Calculated properties

clean (100)-oriented TiN surface, TiBr4 adsorbed, 1.16 nm² cell, gas at 10 Pa / transition-state theory on rev-vdW-DF2//r2SCAN+rVV10 (remark: not checked against measurements) / log10 of the equilibrium fractional coverage by the intact molecule, ignoring reactions (250 °C): 0.0